DFT results

Crystal & Symmetry & System & Theory & Remark & Surface energy [J/m2] \\
\hline
Fe$_{2}$Al(0001) surface & P$\bar{3}$m1, No. 164 & 12.7 Å thick film & MACE-MPA-0 (machine-learned potential) & - & 2.6 \\
Sc$_{6}$O$_{5}$(0 1 0) surface & C2/m, No. 12 & 9.4 Å thick film & PBEsol & - & 1.8 \\
TiCoGe & Pnma & (100) surface, 9.2 Å film & PBEsol & - & 2.4 \\
InGa3Al2N6 & C2 & (100) surface, 9.6 Å film & HSE06 & - & 2.1 \\
indium bismuthide (InBi) & P4/nmm, No. 129 & (1 0 1)-oriented surface, 13.8 Å thick film & HSE12+SOC & doubtful: it includes the strain energy of another functional's geometry & 0.3 \\
Ti$_{5}$PtZn$_{2}$(1 0 0) surface & I4/mmm, No. 139 & 7.6 Å thick film & MACE-MPA-0 (machine-learned potential) & - & 1.6 \\
NbAuAl(11$\bar{2}$0) surface & P$\bar{6}$m2, No. 187 & 8.7 Å thick film & LDA & doubtful: it includes the strain energy of another functional's geometry & 2.1 \\
zinc-blende beryllium oxide(1 1 0) surface & - & 13.4 Å thick film & r²SCAN & - & 1.7 \\
SrSnS3 & R-3 & (11-20) surface, 10.2 Å film & r²SCAN & - & 0.4 \\
Ti2GeO6 & P42/mnm & (001) surface, 4.4 Å film & PBEsol & - & 2.2 \\
Ba2Cd & I4/mmm & (110) surface, 17.8 Å film & MACE-MPA-0 (machine-learned potential) & - & 0.3 \\
NiTi & P21/m & (001) surface, 13.9 Å film & r2SCAN+rVV10 & doubtful: it includes the strain energy of another functional's geometry & 2.1 \\